DFT results

compound, system, functional, remark, Gibbs energy of the reactant complex relative to the separated reactants (25 °C) [kJ/mol], "Gibbs energy of the transition state relative to the separated reactants (Si-O forms, Si-O breaks and 2 H transfers, 25 °C) [kJ/mol]", Gibbs energy of the product complex relative to the separated reactants (25 °C) [kJ/mol]
H3O⁺-assisted Si–O bond cleavage by H3PO4 in the low-k organosilicate cluster model Si(CH3)2(OH)-OSiH3 in aqueous solution, "3 further explicit waters, etchant at 1 mol/L, its parts already together, direct path with no adduct", ωB97M-V/SMD//B3LYP-D4, this method missed its lab check, 20.2, 88.0, 30.2